Task: estimate the DFT-r2SCAN result for Co incorporated on the Ni sublattice (Co_Ni) (site 1 of 2) in Al₁₆Ni₇Ti₆ [No. 225] (1-in-7 replacement).
Answer: ΔE_sub 0.20 eV

Q: What does TASK give for a (0 0 1)-oriented surface of NbSr₂N₃ [No. 15] (12.5 Å thick film)?
A: The ionisation energy is 3.74 eV.

Task: estimate the DFT-HSE06 result for Zn₅MgSTe₂Se₃ [No. 6].
Answer: computed band gap 2.02 eV

Q: What does DFT-PBEsol give for a neutral Ti vacancy (V_Ti) (next to 1 Al, 12 Fe and 3 Ti) in AlFe₈Ti₃ [No. 160] (simulation box of 36 atoms) (remark: doubtful)?
A: The density of states N(E) averaged over approximately EF ± 0.4 eV is 0.934 states/eV per atom, the spin polarization near the Fermi level is 0.96 %, the total spin moment ms of the cell is 31.85 μB and the max. atomic spin moment ms is 1.634 μB.

Q: What does DFT-r2SCAN give for a thin (010)-oriented layer of Ag₂Ba₄N (thickness ≈ 12 Å, indices referred to the ordered cell, Sr substituted for the outermost Ba)?
A: The density of states N(E) averaged over approximately EF ± 0.2 eV is 0.794 states/eV per atom.

Task: estimate the r2SCAN+rVV10 result for Al incorporated on the Ni sublattice (Al_Ni) (site 1 of 2) in α-MoNiO₄ (1-in-4 replacement).
Answer: total spin moment ms of the cell 5 μB and max. atomic spin moment ms 1.635 μB

Q: What does optB86b-vdW give for Te incorporated on the P sublattice (Te_P) (next to 3 Nb and 3 Ta) in MoNbTaP₃ [No. 156] (1-in-12 replacement) (remark: doubtful: it includes the strain energy of another functional's geometry)?
A: The ΔE_sub is 2.54 eV.

Q: What does DFT-r2SCAN give for Sn substituting for In (12-fold site) in ScPdIn2 [C2/m] (1 in 16)?
A: The cell length a is 6.394 angstrom, the unit-cell parameter b is 6.402 angstrom, the lattice parameter c is 8.533 angstrom, the average nearest-neighbor distance at the 12-coordinate dopant site is 3.204 angstrom and the ΔV/V (per-atom volumes) is 0.142 %.